ordered Al₂Se₁.₅S₁.₅ (space group #8), [001] axis strained by +1%, remaining dimensions unchanged
functional: GW (G₀W₀@r²SCAN)
calculated band gap: 2.68 eV